Within RPBE on r2SCAN geometries, the O PKA in InGaZnO₄ (layered, Ga/Zn-ordered structure, axes b < a < c, bonded to 2 Ga and 2 Zn, 182-atom cell at 0 K, kicked about 3° off [010], 33° from pointing at a bonded neighbour, on a line that passes 0.2 Å from the O atom 3.3 Å ahead, one trajectory after a recoil of 17.2 eV) (remark: not checked against measurements) is found to have a total formation energy of the relaxed residual defects of 5.29 eV.
The N PKA in BN (F-43m) (32.6 eV PKA bonded to 4 B, 184-atom supercell, 0 K, recoil along [-0.08 -1 -0.75], 33° from the direction to a bonded neighbor, impact parameter 0.4 Å relative to the N atom 2.5 Å ahead, single trajectory) was studied in RPBE on r2SCAN geometries (remark: not checked against measurements), where its total formation energy of the relaxed residual defects equals 14.35 eV.
The Al PKA in AlAs (F-43m) (primary knock-on atom with 4 bonds to As, given 22.6 eV of kinetic energy along [-1 -0.72 0.65], 11° from head-on with a bonded neighbor, aimed 0.5 Å wide of the As atom 2.4 Å ahead, one 144-atom simulation at 0 K) was studied in HSE06 on r2SCAN geometries (remark: not checked against measurements), where its total formation energy of the relaxed residual defects equals 7.66 eV.
Within r2SCAN, a recoiling Se atom in WSe2 (2H polytype, bonded to 3 W, 150-atom cell at 0 K, at r2SCAN+rVV10's lattice, kicked along [-1 0.04 0.96 0.42], 4° from pointing at a bonded neighbour, on a line that passes 0.2 Å from the W atom 2.5 Å ahead, one trajectory after a recoil of 35.7 eV) (remark: not checked against measurements) is found to have a total formation energy of the relaxed residual defects of 9.05 eV.
A recoiling O atom in HfO2 (monoclinic baddeleyite structure, axes a < b < c, β = 99°, bonded to 4 Hf, 192-atom cell at 0 K, kicked about 3° off [100], 61° from pointing at a bonded neighbour, on a line that passes 1.1 Å from the O atom 2.8 Å ahead, one trajectory after a recoil of 42.8 eV) was studied in RPBE on r2SCAN geometries (remark: not checked against measurements), where its total formation energy of the relaxed residual defects equals 5.46 eV.